Task: estimate the r2SCAN+rVV10 result for GeI3F in R3m.
Answer: net spin moment 0.00 μ_B/atom

Q: What does r2SCAN give for TiSn2O6 in Cm?
A: The net spin moment is 0.00 μ_B/atom.

Task: estimate the r2SCAN result for CsScO2 in I-42d.
Answer: net spin moment 0.00 μ_B/atom

Task: estimate the r2SCAN+rVV10 result for Ca2GeAsCl5 in P3m1.
Answer: net spin moment 0.00 μ_B/atom

Q: What does r2SCAN give for Cs2PaTaO6 in Fm-3m?
A: The net spin moment is 0.00 μ_B/atom.

Q: What does r2SCAN give for defect chalcopyrite HgAl2Se4?
A: The net spin moment is 0.00 μ_B/atom.

Q: What does r2SCAN+D4 give for demicheleite-(Cl) (bismuth sulfochloride) in Pnma?
A: The net spin moment is 0.00 μ_B/atom.

Task: estimate the r2SCAN+rVV10 result for KPdH4 in P4/mmm.
Answer: net spin moment 0.00 μ_B/atom

Q: What does r2SCAN+rVV10 give for Zr3N2I4 in P3m1?
A: The net spin moment is 0.00 μ_B/atom.

Q: What does r2SCAN give for Li2SnGe in P4/mmm?
A: The net spin moment is 0.00 μ_B/atom.

Task: estimate the r2SCAN result for NaHg in P4/mmm.
Answer: net spin moment 0.00 μ_B/atom

Q: What does r2SCAN give for Sc5Ga3O12 in Ia-3d?
A: The net spin moment is 0.00 μ_B/atom.

Task: estimate the r2SCAN result for La2BiThO4 in P4/mmm.
Answer: net spin moment 0.00 μ_B/atom

Task: estimate the r2SCAN+rVV10 result for CuNbOCl4 in C2.
Answer: net spin moment 0.00 μ_B/atom

Task: estimate the r2SCAN+D4 result for GaHTe in Cmc2_1.
Answer: net spin moment 0.00 μ_B/atom

Task: estimate the r2SCAN result for δ′-dititanium nitride.
Answer: net spin moment 0.00 μ_B/atom